Computed values

formula & symmetry & system & method & remark & result \\
\hline
Sc4Ag2TlAl intermetallic & R-3m, rhombohedral & - & DFT-HSE06 & doubtful: it includes the strain energy of another functional's geometry & ΔHf -0.39 eV per atom \\
niobium vanadium oxide NbVO4 & Pmn21, orthorhombic & - & DFT-r2SCAN & - & magnetic moment per atom 0.33 μB per atom \\
Hf2SnS5Te & P3m1, trigonal & - & rev-vdW-DF2 & - & ΔHf -1.16 eV per atom \\
NaAs3O4Br2 & Amm2 & - & DFT-PBEsol & - & volume per atom 15.6 Å3/atom \\
MnCoPtAl intermetallic & F-43m, cubic & +1% (110) biaxial strain & DFT-PBEsol & - & orbital magnetic moment of the most magnetic element 0.028 μB; energy relative to the unstrained structure 2.816 meV atom⁻¹; mean in-plane stress (negative in compression) 3.516 GPa \\
RbBaHgBi intermetallic & F-43m, cubic & - & WC & - & volume per atom 37.2 Å3/atom \\
Zr3Ni4Si3Ge & Imm2, orthorhombic & - & DFT-r2SCAN & - & unit-cell parameter a 3.864 Å; b-axis lattice constant 12.76 Å; lattice parameter c 6.399 Å; crystallographic density Dx 7.003 g/cm^3; average nearest-neighbour interatomic distance 2.456 Å; minimum first-shell distance around Ge 2.411 Å \\
Re5Ga intermetallic & Cmmm, orthorhombic & - & DFT-PBEsol & - & unit-cell parameter a 3.943 Å; b-axis lattice constant 11.18 Å; lattice parameter c 3.952 Å; crystallographic density Dx 19.08 g/cm^3; average nearest-neighbour interatomic distance 2.672 Å \\
BaEuAg2Cu2Ge4 & C222, orthorhombic & - & DFT-PBEsol & - & unit-cell parameter a 6.137 Å; b-axis lattice constant 10.43 Å; lattice parameter c 6.167 Å; crystallographic density Dx 7.766 g/cm^3; average nearest-neighbour interatomic distance 2.688 Å; minimum first-shell distance around Ge 2.492 Å \\
C4H9P7 & P21/m, monoclinic & - & r2SCAN+D3(BJ) & - & D(E) averaged from about 0.4 eV below to about 0.4 eV above EF 0.079 states/eV per atom \\
HfTiNi intermetallic & Pnma, orthorhombic & - & OFR2 & - & ΔHf -0.34 eV per atom \\
Hg3Zn3Se4Te2 & P3m1 & +2% biaxial strain in the (0001) plane & SOGGA & - & volume per atom 27.7 Å3/atom \\